Simulation summary

a wurtzite-phase Al0.75Sc0.25N (0001) layer between two grounded B-terminated ZrB2 (0001) contacts (8 cation planes thick, ordered alloy with zigzag chains of the rarer cation, AlB2-type ZrB2 strained to fit the film, abrupt single-domain model, at the interface that the polarization points toward) was studied in r2SCAN+rVV10 (remark: not checked against measurements), where its interfacial Al–B contact density (Al in the film, B in the electrode) equals 8.4 per nm², its shortest Al(film)–B(electrode) distance equals 2.26 Å, its mean interfacial bond length between film Al and electrode B equals 2.27 Å, its interfacial Sc–B contact density (Sc in the film, B in the electrode) equals 11.1 per nm², its shortest Sc(film)–B(electrode) distance equals 2.38 Å and its mean interfacial bond length between film Sc and electrode B equals 2.81 Å.